{"compound": "diamond cubic Si", "system": "substitutional Ag, charge 0, spin 1/2, about Cs symmetry, nucleus: Si with 3 Si at 2.32 to 2.34 Å and 1 Ag at 2.45 Å, 4.0 Å from the atom with the most spin", "method": "DD-PBE0 on HSE06 geometries", "remark": "not the lowest state that a search found; not HSE06's ground state; may be spin-contaminated; sensitive to the k-mesh; rough, as it's sensitive to the k-mesh; the isotropic part lacks core polarization", "²⁹Si isotropic hyperfine coupling constant [MHz]": -83.8, "b(²⁹Si) (A∥ = a + 2b) [MHz]": -24.5}